crystal, space group, method, remark, νH, longitudinal sound speed in the polycrystalline material [km s⁻¹], shear sound speed (polycrystalline) [km s⁻¹], Debye temperature from elastic constants [K]
Nb₂Ru₆B, "Fm3̄m, No. 225", GGA-PBEsol, -, 0.284, 6.730, 3.694, 514.9
Pt₁₀NiPd, "Cm, No. 8", GGA-PBEsol, -, 0.387, 4.240, 1.819, 249.4
Sr2CrNbO6, Fm-3m, r²SCAN, not the ground state, 0.247, 7.676, 4.447, 636.5
V3Cr, C2/m, r²SCAN, -, 0.388, 6.461, 2.767, 398.9